Relaxed structures from a DFT study of an As dangling bond (backed by one As, one Ga and one In) near the interface of Al2O3 on As-terminated In0.5Ga0.5As(001)

They can include metastable forms and reference structures, such as a clean host or a free molecule. Learned potentials proposed many of the starting structures, and made any amorphous part.

A reaction's end (Al58As56Ga24H7In24NO81), relaxed in r2SCAN:
251
Lattice="11.849 0 0 0 11.7451 0 -0.5169 -0.4714 31.2563" pbc="T T T"
As 0.94 0.744 0.235
As 7.952 2.088 0.246
As 4.139 4.692 0.2
As 8.124 7.733 0.257
As 10.643 4.811 0.381
H 5.246 5.714 0.411
As 0.661 6.482 0.468
As 3.485 9.359 0.647
As 9.609 9.694 0.639
In 11.799 2.751 1.571
In 5.805 8.708 1.559
Ga 2.655 11.466 1.614
Ga 8.529 -0.004 1.742
In 5.724 2.926 1.688
Ga 9.01 5.919 1.848
Ga 2.616 5.698 1.888
In 11.7 8.586 1.874
As 4.114 1.287 3.02
As 10.088 1.369 3.113
As 7.392 4.4 3.113
As 4.187 7.168 3.17
As 7.266 10.157 3.212
As 1.422 4.101 3.298
As 1.397 10.111 3.299
As 10.143 7.261 3.506
Ga 8.691 2.808 4.576
In 5.663 11.638 4.643
Ga 2.851 2.701 4.675
In 5.714 5.695 4.688
Ga 2.813 8.613 4.665
In 11.588 11.591 4.667
In 11.721 5.621 4.778
Ga 8.659 8.722 4.765
As 1.429 1.259 6.124
As 7.332 1.331 6.08
As 4.134 10.115 6.137
As 4.178 4.17 6.164
As 10.029 4.196 6.157
As 1.467 7.153 6.162
As 7.293 7.195 6.16
As 10.049 10.145 6.204
In 5.771 2.733 7.646
In 11.679 2.737 7.592
Ga 2.801 5.663 7.597
Ga 8.677 5.712 7.598
In 11.678 8.617 7.613
In 5.722 8.664 7.643
Ga 2.767 11.544 7.617
Ga 8.676 11.62 7.598
As 4.155 1.251 9.092
As 10.068 1.287 9.066
As 1.416 4.224 9.059
As 7.339 4.247 9.098
As 4.143 7.129 9.066
As 10.055 7.156 9.077
As 1.423 10.078 9.098
As 7.343 10.139 9.08
Ga 2.783 2.749 10.508
Ga 8.729 2.769 10.519
In 11.629 5.648 10.54
Ga 2.781 8.564 10.539
Ga 8.702 8.657 10.54
In 11.657 11.556 10.538
In 5.709 5.686 10.577
In 5.766 11.564 10.602
As 1.394 1.326 11.969
As 7.378 1.353 12.022
As 10.086 4.148 12.05
As 4.128 4.171 12.036
As 1.375 7.107 11.997
As 7.33 7.168 11.996
As 4.202 9.988 11.986
As 10.077 10.11 12.032
Ga 2.806 11.535 13.271
Ga 8.669 5.65 13.406
Ga 8.771 -0.077 13.483
In 5.796 2.788 13.55
Ga 2.68 5.591 13.462
In -0.188 8.595 13.483
In -0.163 2.708 13.593
In 5.789 8.581 13.587
As 4.144 1.182 14.775
As 1.435 10.196 14.769
As 4.058 7.011 14.886
As 9.993 7.076 14.874
As 7.444 10.208 14.905
As 1.404 4.151 15.128
As 7.32 4.353 15.052
As 10.132 1.27 15.157
Ga 2.891 8.776 16.14
Ga 8.803 8.699 16.337
Ga 2.792 2.428 16.416
In 5.631 11.481 16.355
Ga 8.685 2.859 16.476
In 11.494 5.626 16.462
In 5.532 5.64 16.601
In -0.044 11.451 16.601
As 0.855 7.798 17.397
As 6.574 7.927 17.508
H 8.405 0.265 17.759
As 2.137 0.504 17.817
As 7.297 1.301 17.781
As 4.526 3.446 17.789
As 4.622 9.53 17.797
As 10.768 9.353 17.893
As 9.891 4.44 18.222
H 2.488 8.046 19.14
N 1.605 7.535 19.203
Al 2.937 3.995 19.423
H 10.797 7.156 19.367
O 9.616 -0.282 19.729
O 1.306 4.641 19.665
Al -0.224 3.715 19.831
O 6.8 5.919 19.804
H 1.02 8.166 19.754
H 11.132 6.748 19.898
Al 6.865 7.885 19.92
O -0.022 1.935 19.955
Al 8.549 5.728 19.953
Al 1.566 1.056 20.098
Al 7.457 1.758 20.206
O 6.895 9.668 20.17
O 4.547 0.397 20.303
O 3.745 5.301 20.407
O 8.669 7.51 20.435
Al 10.388 1.026 20.494
O 9.134 2.324 20.515
Al 8.323 10.674 20.521
O 2.718 2.529 20.632
Al 4.493 2.03 20.688
O 6.106 2.835 20.679
Al 5.641 10.886 20.699
Al 2.003 6.069 20.778
Al 5.395 5.803 20.855
O 7.153 0.192 21.004
O 5.424 7.569 21.105
O 1.17 -0.11 21.323
O 11.117 3.901 21.556
O 8.699 4.977 21.574
O 0.336 6.467 21.634
O 2.631 7.59 21.563
Al 9.841 8.249 21.658
O -0.305 8.922 21.88
O 9.116 9.874 21.884
Al 9.324 3.351 21.992
Al 4.149 8.357 22.087
O 4.721 10.086 22.05
O 10.512 0.735 22.27
O 1.999 4.842 22.327
O 4.402 2.719 22.448
Al 6.164 3.377 22.434
O 6.197 5.179 22.377
Al 0.644 10.428 22.42
Al 1.07 7.863 22.518
O 7.776 2.584 22.622
Al 2.7 3.291 22.648
Al 0.228 5 22.582
Al 7.903 5.935 22.898
O 9.289 7.173 22.985
O 1.881 9.432 23.157
Al 9.725 10.855 23.231
Al 11.418 1.873 23.308
O 1.222 2.537 23.266
O 10.081 2.999 23.646
Al 4.775 11.025 23.609
O 5.87 0.791 23.735
O 4.122 7.772 23.788
O 11.391 10.763 23.854
O 8.459 0.047 24.002
Al 7.462 1.509 23.992
O 3.514 0.567 24.117
O 7.098 7.096 24.226
O 1.24 7.274 24.186
O 6.101 3.197 24.286
O -0.388 5.155 24.281
Al 4.617 2 24.406
O 8.313 4.88 24.356
O 6.123 10.052 24.386
O 9.044 9.462 24.53
O 3.221 3.373 24.58
Al 8.819 7.735 24.619
Al 2.585 8.584 24.628
Al 5.42 7.224 24.825
Al 9.963 4.306 24.857
O 3.761 10.021 24.884
O 0.011 1.448 24.984
Al 7.708 10.479 24.968
Al 6.694 4.646 25.101
Al 1.544 2.477 25.163
O 5.148 5.516 25.29
Al -0.116 -0.229 25.408
Al 0.85 5.972 25.376
Al 3.008 -0.237 25.681
O 7.884 1.692 25.793
Al 3.636 4.652 25.809
O 2.538 5.955 25.98
O 9.587 6.991 25.955
Al 5.311 9.899 26.012
O 1.358 10.796 25.975
O 4.93 2.026 26.243
O 1.004 3.815 26.187
O 2.448 1.384 26.261
O 5.348 8.14 26.346
O 9.87 3.478 26.418
O 2.251 8.491 26.379
O 10.329 0.088 26.481
Al 9.509 1.699 26.592
O 7.106 10.313 26.607
O 6.84 4.108 26.747
Al 6.548 2.349 26.76
O 0.321 6.687 26.942
O 4.411 11.178 26.893
Al 10.621 7.563 27.225
O 11.152 9.271 27.264
Al 1.142 9.598 27.377
Al 3.502 2.069 27.529
O 3.508 3.886 27.454
Al 2.171 7.021 27.499
Al 1.13 3.707 27.951
Al 10.617 10.847 27.984
Al 5.226 7.658 28.076
Al 9.705 3.743 28.28
Al 6.771 4.869 28.339
O 3.854 6.57 28.291
Al 7.676 10.06 28.272
O 6.887 2.043 28.426
O 9.37 1.974 28.36
O 6.602 6.602 28.422
O 8.372 8.505 28.392
O 0.45 11.155 28.395
O 1.833 2.162 28.595
O 11.368 4.15 28.635
O 8.48 4.943 28.745
O 1.712 5.316 28.71
O 1.76 8.469 28.7
O 9.044 11.153 28.714
Al 4.742 11.255 28.66
O 10.341 6.801 28.826
O 4.703 9.202 28.794
O 4.441 1.376 28.906
Al 3.633 4.921 28.984
O 6.537 11.21 29.03
Al 8.444 6.89 29.086
Al 7.998 0.842 29.209
O 5.434 4.129 29.209
O 2.963 11.067 29.19
Al -0.066 5.78 29.299
Al 1.542 0.494 29.353
Al 3.059 9.303 29.602
Al 5.664 2.387 29.706
H 9.516 9.427 30.466

A reaction's end (Al58As56Ga24H7In24NO81), relaxed in r2SCAN:
251
Lattice="11.849 0 0 0 11.7451 0 -0.5169 -0.4714 31.2563" pbc="T T T"
As 0.909 0.704 0.222
As 7.959 2.083 0.236
As 4.142 4.688 0.205
As 8.121 7.742 0.253
As 10.647 4.811 0.398
H 5.249 5.71 0.413
As 0.673 6.477 0.516
As 3.461 9.329 0.642
As 9.612 9.696 0.632
In 11.798 2.729 1.557
In 5.791 8.707 1.55
Ga 2.64 11.445 1.601
Ga 8.526 -0.004 1.732
In 5.727 2.91 1.675
Ga 9.003 5.917 1.848
Ga 2.627 5.683 1.907
In 11.692 8.59 1.886
As 4.106 1.275 2.998
As 10.085 1.362 3.104
As 7.387 4.392 3.101
As 4.191 7.163 3.172
As 7.263 10.152 3.195
As 1.421 4.077 3.289
As 1.395 10.108 3.302
As 10.133 7.258 3.504
Ga 8.69 2.804 4.562
In 5.658 11.634 4.623
Ga 2.852 2.687 4.664
In 5.717 5.687 4.682
Ga 2.812 8.607 4.66
In 11.585 11.591 4.661
In 11.72 5.61 4.757
Ga 8.65 8.721 4.756
As 1.429 1.255 6.113
As 7.329 1.326 6.058
As 4.175 4.164 6.147
As 10.029 4.191 6.139
As 1.461 7.146 6.143
As 7.291 7.192 6.149
As 4.135 10.114 6.122
As 10.043 10.142 6.188
In 5.772 2.73 7.625
In 11.681 2.738 7.578
Ga 2.798 5.661 7.576
Ga 8.68 5.708 7.577
In 11.673 8.613 7.591
In 5.72 8.663 7.628
Ga 2.768 11.541 7.601
Ga 8.672 11.619 7.579
As 10.067 1.286 9.041
As 1.416 4.227 9.041
As 4.135 7.13 9.042
As 4.155 1.252 9.068
As 7.34 4.245 9.07
As 10.055 7.15 9.054
As 1.419 10.075 9.072
As 7.343 10.138 9.06
Ga 2.79 2.755 10.483
Ga 8.73 2.77 10.49
In 5.707 5.685 10.541
In 11.634 5.656 10.523
Ga 2.775 8.568 10.515
Ga 8.698 8.648 10.512
In 11.659 11.557 10.51
In 5.766 11.566 10.576
As 1.398 1.331 11.933
As 7.377 1.355 11.99
As 4.142 4.173 12.01
As 10.082 4.153 12.016
As 1.382 7.112 11.982
As 7.313 7.169 11.965
As 4.193 9.999 11.955
As 10.083 10.095 11.99
Ga 2.811 -0.191 13.245
Ga 8.771 -0.098 13.42
Ga 2.704 5.6 13.435
Ga 8.648 5.643 13.366
In -0.153 2.722 13.549
In 5.808 2.793 13.531
In -0.185 8.6 13.467
In 5.762 8.58 13.552
As 1.453 10.206 14.738
As 4.149 1.196 14.758
As 9.964 7.078 14.816
As 7.41 10.22 14.844
As 4.054 7.022 14.888
As 7.346 4.334 15.039
As 10.139 1.244 15.063
As 1.423 4.166 15.078
Ga 2.881 8.791 16.154
Ga 8.767 8.719 16.252
In 5.619 11.476 16.337
Ga 2.801 2.456 16.394
Ga 8.755 2.811 16.419
In 11.482 5.62 16.372
In -0.027 -0.249 16.532
In 5.587 5.675 16.577
As 0.769 7.888 17.324
As 6.593 7.952 17.535
As 7.31 1.3 17.736
H 8.396 0.238 17.757
As 2.147 0.523 17.789
As 4.546 3.486 17.765
As 10.678 9.433 17.779
As 4.622 9.543 17.802
As 9.923 4.311 18.117
H 1.166 7.691 18.78
H 11.145 6.278 18.97
Al 2.997 4.003 19.426
H 10.484 7.679 19.375
N 10.584 6.705 19.702
O 9.629 -0.266 19.788
Al -0.155 3.737 19.806
O 1.398 4.727 19.757
O 6.965 5.966 19.835
O 0.017 1.96 19.911
Al 8.776 5.907 20.011
Al 6.866 7.923 19.97
Al 1.59 1.055 20.079
Al 7.462 1.802 20.148
O 6.863 9.717 20.159
O 4.498 0.421 20.309
Al 10.397 1.106 20.423
O 9.13 2.378 20.488
O 3.852 5.211 20.525
H 11.215 6.697 20.53
Al 8.288 10.711 20.524
O 2.732 2.54 20.639
Al 4.507 2.052 20.708
O 6.122 2.859 20.693
O 8.537 7.688 20.702
Al 5.61 10.919 20.667
Al 5.534 5.766 20.843
O 7.126 0.248 20.965
Al 2.189 5.886 21.07
O 5.425 7.537 21.099
O 1.087 -0.095 21.293
O 2.618 7.582 21.426
O 11.195 3.869 21.554
O 8.819 5.015 21.592
O 0.45 6.378 21.697
Al 9.687 8.38 21.923
O 11.463 8.882 21.915
Al 9.358 3.362 22.007
Al 4.137 8.359 22.027
O 9.047 10.031 21.995
O 4.721 10.089 22.029
O 10.486 0.905 22.239
O 6.277 5.15 22.385
Al 1.063 7.882 22.446
Al 0.611 10.414 22.374
O 4.443 2.694 22.475
Al 6.208 3.348 22.467
O 2.087 4.813 22.516
O 7.829 2.565 22.658
Al 2.765 3.233 22.749
Al 0.27 4.918 22.665
Al 7.95 5.884 22.91
O 9.235 7.168 23.141
O 1.897 9.445 23.05
Al 9.763 11.202 23.076
Al 11.444 1.956 23.325
O 1.24 2.552 23.287
Al 4.802 11.018 23.602
O 10.142 3.088 23.679
O 4.08 7.76 23.733
O 5.904 0.785 23.765
O 11.335 10.803 23.775
O 8.488 0.033 24.086
O 3.54 0.563 24.128
Al 7.482 1.517 24.052
O 1.229 7.367 24.143
O 6.126 3.21 24.319
O -0.344 5.187 24.332
O 8.339 4.832 24.356
O 7.022 6.886 24.401
O 6.136 10.032 24.375
Al 4.658 1.981 24.456
O 3.228 3.297 24.625
Al 2.568 8.627 24.589
Al 5.307 7.173 24.843
Al 8.736 7.581 24.815
O 8.982 9.27 24.796
O 3.764 10.01 24.85
Al 9.977 4.377 24.943
O 0.024 1.404 24.955
Al 7.737 10.401 24.988
Al 6.674 4.753 25.081
Al 1.548 2.405 25.219
O 5.032 5.473 25.289
Al -0.146 -0.267 25.372
Al 0.815 6.137 25.351
Al 3.011 -0.272 25.678
O 7.906 1.721 25.824
Al 3.558 4.609 25.839
O 1.337 10.736 25.896
O 2.461 5.918 25.97
O 9.604 6.742 26.047
Al 5.318 9.883 26.004
O 2.455 1.31 26.308
O 4.946 2.01 26.277
O 1.002 3.679 26.263
O 5.294 8.122 26.34
O 2.263 8.464 26.351
O 10.344 0.093 26.483
O 9.884 3.478 26.467
Al 9.524 1.703 26.626
O 7.061 10.304 26.62
O 6.825 4.174 26.733
Al 6.562 2.411 26.756
O 0.309 6.742 26.943
O 4.392 11.132 26.895
Al 10.577 7.54 27.283
O 11.137 9.249 27.256
Al 1.132 9.563 27.343
O 3.49 3.856 27.483
Al 2.151 7.001 27.506
Al 3.504 2.036 27.562
Al 1.12 3.662 28.002
Al 10.63 10.832 27.972
Al 5.199 7.646 28.074
Al 9.702 3.735 28.322
Al 6.763 4.891 28.342
O 3.838 6.544 28.274
O 8.449 8.467 28.319
Al 7.698 10.025 28.252
O 9.38 1.957 28.394
O 6.903 2.056 28.416
O 6.595 6.625 28.436
O 0.477 11.127 28.358
O 1.853 2.129 28.644
O 11.367 4.119 28.697
O 1.694 5.306 28.725
O 1.767 8.464 28.68
O 9.053 11.13 28.699
Al 4.758 11.229 28.662
O 8.469 4.942 28.768
O 4.704 9.184 28.808
O 4.468 1.35 28.918
O 10.362 6.775 28.889
Al 3.625 4.904 28.996
O 6.558 11.18 29.032
Al 8.456 6.878 29.107
Al 7.994 0.82 29.198
O 5.436 4.127 29.209
O 2.98 11.056 29.211
Al 1.547 0.458 29.359
Al -0.066 5.741 29.372
Al 3.053 9.293 29.602
Al 5.682 2.384 29.699
H 9.528 9.423 30.46

A reaction's end (Al58As56Ga24H7In24NO81), relaxed in r2SCAN:
251
Lattice="11.849 0 0 0 11.7451 0 -0.5169 -0.4714 31.2563" pbc="T T T"
As 0.939 0.735 0.234
As 7.951 2.085 0.249
As 4.135 4.685 0.197
As 8.123 7.725 0.26
As 10.641 4.8 0.382
H 5.241 5.707 0.41
As 0.659 6.473 0.475
As 3.482 9.347 0.641
As 9.608 9.686 0.641
In 11.799 2.74 1.572
In 5.803 8.7 1.557
Ga 2.655 11.454 1.611
Ga 8.529 -0.011 1.742
In 5.723 2.917 1.687
Ga 2.616 5.687 1.891
Ga 9.009 5.909 1.85
In 11.697 8.577 1.879
As 4.115 1.276 3.018
As 10.089 1.358 3.114
As 7.391 4.39 3.114
As 4.188 7.158 3.17
As 7.267 10.147 3.211
As 1.423 4.089 3.299
As 1.398 10.101 3.3
As 10.143 7.25 3.509
Ga 8.691 2.797 4.576
In 5.665 11.629 4.642
Ga 2.853 2.689 4.676
In 5.715 5.686 4.689
Ga 2.814 8.602 4.666
In 11.59 11.58 4.668
In 11.723 5.611 4.778
Ga 8.66 8.712 4.766
As 1.433 1.247 6.124
As 7.335 1.319 6.081
As 4.139 10.104 6.136
As 4.181 4.158 6.164
As 10.032 4.184 6.157
As 1.471 7.141 6.163
As 7.296 7.183 6.162
As 10.052 10.132 6.205
In 5.775 2.72 7.647
In 11.682 2.725 7.593
Ga 2.804 5.65 7.598
Ga 8.681 5.699 7.599
In 11.682 8.604 7.614
In 5.726 8.653 7.643
Ga 2.773 11.53 7.617
Ga 8.68 11.608 7.599
As 4.16 1.236 9.092
As 10.074 1.273 9.065
As 1.421 4.209 9.061
As 7.345 4.232 9.098
As 4.147 7.116 9.065
As 10.061 7.14 9.079
As 1.43 10.063 9.097
As 7.348 10.126 9.083
Ga 2.788 2.731 10.509
Ga 8.734 2.754 10.518
In 11.634 5.632 10.543
Ga 2.788 8.551 10.54
Ga 8.709 8.643 10.54
In 11.666 11.542 10.535
In 5.714 5.672 10.574
In 5.77 11.548 10.606
As 1.401 1.305 11.973
As 7.387 1.335 12.024
As 4.136 4.154 12.032
As 1.383 7.093 11.996
As 7.335 7.153 11.993
As 4.207 9.973 11.994
As 10.09 10.095 12.029
As 10.094 4.126 12.051
Ga 2.809 11.515 13.284
Ga 8.675 5.633 13.397
Ga 8.787 -0.093 13.482
In 5.8 2.768 13.547
Ga 2.687 5.573 13.458
In -0.176 8.582 13.483
In -0.158 2.683 13.598
In 5.8 8.566 13.59
As 4.147 1.17 14.781
As 1.438 10.177 14.79
As 4.067 6.99 14.881
As 10.001 7.057 14.861
As 7.468 10.189 14.901
As 7.329 4.337 15.046
As 1.409 4.136 15.121
As 10.146 1.243 15.172
Ga 2.904 8.749 16.143
Ga 8.82 8.67 16.336
In 5.655 11.471 16.338
Ga 2.79 2.423 16.418
In 11.496 5.608 16.45
Ga 8.684 2.84 16.468
In 5.538 5.619 16.593
In -0.045 11.407 16.642
As 0.852 7.759 17.398
As 6.605 7.898 17.496
H 8.414 0.259 17.774
As 2.135 0.511 17.827
As 7.303 1.292 17.789
As 4.535 3.434 17.785
As 4.671 9.499 17.76
As 10.769 9.286 17.922
As 9.91 4.46 18.237
N 1.55 7.477 19.215
H 2.398 8.044 19.198
Al 2.951 3.985 19.422
O 9.642 -0.291 19.728
O 1.316 4.62 19.659
Al -0.223 3.718 19.833
O 6.837 5.937 19.829
H 0.905 8.057 19.756
H 2.924 9.941 19.752
Al 6.894 7.876 19.911
O -0.029 1.939 19.953
Al 8.591 5.732 19.962
Al 1.556 1.072 20.11
Al 7.455 1.754 20.216
O 6.922 9.655 20.173
O 4.579 0.387 20.317
H 2.474 10.032 20.341
O 3.752 5.29 20.408
O 8.76 7.507 20.398
Al 10.388 1.028 20.5
O 9.13 2.321 20.516
Al 8.351 10.664 20.521
O 2.723 2.522 20.63
Al 4.491 2.017 20.708
O 6.101 2.828 20.687
Al 5.672 10.877 20.72
Al 1.981 6.057 20.757
Al 5.402 5.806 20.85
O 7.18 0.181 21.012
O 5.424 7.574 21.088
O 1.152 -0.063 21.367
O 11.113 3.891 21.56
O 8.706 4.976 21.585
O 0.285 6.486 21.59
O 2.627 7.562 21.561
Al 9.872 8.244 21.659
O -0.29 8.941 21.876
O 9.131 9.865 21.89
Al 9.321 3.345 21.997
Al 4.143 8.352 22.074
O 4.742 10.076 22.06
O 10.498 0.74 22.278
O 1.964 4.853 22.317
Al 6.16 3.381 22.438
O 6.196 5.182 22.377
Al 0.645 10.441 22.438
O 4.391 2.727 22.455
Al 1.071 7.864 22.495
O 7.772 2.585 22.624
Al 0.194 5.03 22.566
Al 2.69 3.313 22.658
Al 7.902 5.934 22.903
O 9.284 7.179 22.984
O 1.895 9.434 23.14
Al 9.721 10.857 23.236
Al 11.418 1.878 23.306
O 1.226 2.533 23.272
Al 4.777 11.024 23.613
O 5.867 0.796 23.727
O 10.077 3 23.652
O 4.121 7.771 23.78
O 11.387 10.763 23.863
O 8.455 0.047 24.009
Al 7.459 1.508 23.994
O 3.515 0.565 24.118
O 7.094 7.098 24.224
O 1.234 7.276 24.165
O 6.096 3.2 24.288
O 11.446 5.167 24.273
Al 4.612 2.004 24.403
O 8.307 4.881 24.362
O 6.124 10.061 24.398
O 9.042 9.465 24.538
O 3.215 3.383 24.579
Al 8.813 7.739 24.619
Al 2.585 8.582 24.617
Al 5.416 7.226 24.821
Al 9.957 4.308 24.86
O 3.759 10.02 24.885
O 0.001 1.453 24.986
Al 7.709 10.482 24.981
Al 6.689 4.648 25.105
Al 1.536 2.479 25.162
O 5.144 5.52 25.292
Al -0.121 -0.223 25.415
Al 0.842 5.98 25.362
Al 3.006 -0.236 25.68
O 7.878 1.693 25.795
Al 3.631 4.657 25.809
O 2.53 5.958 25.97
O 9.575 6.993 25.958
Al 5.307 9.9 26.017
O 1.354 10.8 25.974
O 4.924 2.029 26.241
O 0.994 3.817 26.184
O 2.444 1.386 26.258
O 5.343 8.139 26.344
O 9.863 3.48 26.421
O 2.24 8.49 26.367
O 10.322 0.09 26.485
Al 9.503 1.701 26.593
O 7.103 10.311 26.618
Al 6.541 2.35 26.762
O 6.834 4.108 26.75
O 0.314 6.692 26.928
O 4.406 11.181 26.895
Al 10.616 7.562 27.224
O 11.145 9.272 27.265
Al 1.136 9.598 27.37
Al 3.495 2.071 27.528
O 3.5 3.889 27.452
Al 2.161 7.021 27.491
Al 1.122 3.709 27.948
Al 10.611 10.847 27.987
Al 5.22 7.657 28.072
Al 9.699 3.744 28.281
Al 6.765 4.871 28.341
O 3.846 6.569 28.284
Al 7.672 10.059 28.282
O 6.879 2.043 28.428
O 9.362 1.975 28.362
O 6.597 6.604 28.422
O 8.369 8.505 28.403
O 0.446 11.156 28.393
O 1.827 2.163 28.593
O 11.362 4.148 28.639
O 8.474 4.943 28.748
O 1.702 5.32 28.706
O 1.756 8.471 28.691
O 9.04 11.153 28.721
Al 4.738 11.258 28.661
O 10.341 6.798 28.826
O 4.699 9.201 28.789
O 4.434 1.379 28.905
Al 3.625 4.923 28.982
O 6.531 11.211 29.036
Al 8.442 6.888 29.088
Al 7.993 0.844 29.211
O 5.427 4.131 29.209
O 2.96 11.067 29.192
Al -0.072 5.775 29.309
Al 1.538 0.494 29.352
Al 3.054 9.302 29.598
Al 5.656 2.389 29.708
H 9.517 9.416 30.468
